Calculations on (dimethylamino)dimethyl(octyl)silane adsorbed on a-Si3N4 with an areal density of 4.3 per nm² for NH2 and 4.3 per nm² for NH (2.33 nm² slab cell, gas phase at 10 Pa) with transition-state theory on optB88-vdW//r²SCAN+rVV10 (remark: not checked against measurements; one patch of a glass that a learned potential made; the slab has a lower form) yield a log10 of the equilibrium fractional coverage by the intact molecule at 250 °C, ignoring reactions of -4.1.
Calculations on H2 adsorbed on a full inhibitor layer of acetylacetone (enol) (bound by Hacac + OH* → C5H7O2* + H2O; 3.6 per nm²) on a-Al2O3 slab with 7.2 surface OH per nm² (1.11 nm² slab cell, gas phase at 10 Pa) with transition-state theory on r²SCAN+rVV10 (remark: this method missed its lab check on layers' densities and losses; one patch of a glass that a learned potential made; the slab has a lower form) yield a log10 of the equilibrium fractional coverage by the intact molecule at 250 °C, ignoring reactions of -8.0.
With transition-state theory on r²SCAN+rVV10, we obtain for tetrakis(tert-butoxo)hafnium adsorbed on a full inhibitor layer of bis(dimethylamino)dimethylsilane (bound by SiMe2(NMe2)2 → SiC4H12N* + C2H6N*; 1.3 per nm²), less one molecule per cell, on W (110), bare (1.48 nm² slab cell, gas phase at 10 Pa) (remark: not checked against measurements; crowded by its periodic images; with estimated vibrations) a log10 of the equilibrium fractional coverage by the intact molecule at 250 °C, ignoring reactions of -7.4.
Calculations on (2,4-dimethylpentadienyl)(ethylcyclopentadienyl)ruthenium adsorbed on a full inhibitor layer of acetic acid (bound by AcOH + OH* → C2H3O2* + H2O; 3.4 per nm²) on amorphous SiO2 with 4.1 OH per nm² (1.45 nm² cell, gas at 10 Pa) with transition-state theory on rev-vdW-DF2//r²SCAN+rVV10 (remark: not checked against measurements; crowded by its periodic images; one patch of a glass that a learned potential made; the slab has a lower form; with estimated vibrations) yield a log10 of the equilibrium fractional coverage by the intact molecule at 250 °C, ignoring reactions of -9.4.
Calculations on bis(ethylcyclopentadienyl)ruthenium adsorbed on a full inhibitor layer of trimethoxy(propyl)silane (bound by Si(nPr)(OMe)3 → SiC5H13O2* + CH3O*; 1.7 per nm²), less one molecule per cell, on bare TiN(100) (1.78 nm² cell, gas at 10 Pa) with transition-state theory on optB88-vdW//r²SCAN+rVV10 (remark: not checked against measurements; its electronic state is in doubt; with estimated vibrations) yield a log10 of the equilibrium fractional coverage by the intact molecule at 250 °C, ignoring reactions of -4.0.
With transition-state theory on rev-vdW-DF2//r²SCAN+rVV10, we obtain for tetrakis(dimethylamido)hafnium adsorbed on a full inhibitor layer of butanal (bound by butanal → C4H7O* + ½ H2; 3.8 per nm²) on Ru (0001), bare (1.57 nm² slab cell, gas phase at 10 Pa) (remark: not checked against measurements; with estimated vibrations) a log10 of the equilibrium fractional coverage by the intact molecule at 250 °C, ignoring reactions of -10.0.
Calculations on bis(ethylcyclopentadienyl)ruthenium adsorbed on a full inhibitor layer of hexanethiol (bound by HexSH → C6H13S* + ½ H2; 6.1 per nm²) on Cu (111), bare (1.48 nm² slab cell, gas phase at 10 Pa) with transition-state theory on optB88-vdW//r²SCAN+rVV10 (remark: not checked against measurements; with estimated vibrations) yield a log10 of the equilibrium fractional coverage by the intact molecule at 250 °C, ignoring reactions of -9.6.
Calculations on tricarbonyl(cycloheptatriene)molybdenum adsorbed on a full inhibitor layer of (dimethylamino)trimethylsilane (bound by SiMe3(NMe2) → SiC5H14N* + ½ H2; 2.0 per nm²), less one molecule per cell, on Mo (110), bare (1.54 nm² slab cell, gas phase at 10 Pa) with transition-state theory on optB88-vdW//r²SCAN+rVV10 (remark: not checked against measurements; the adsorbed molecule has taken so much charge that it has all but reacted; with estimated vibrations) yield a log10 of the equilibrium fractional coverage by the intact molecule at 250 °C, ignoring reactions of 0.0.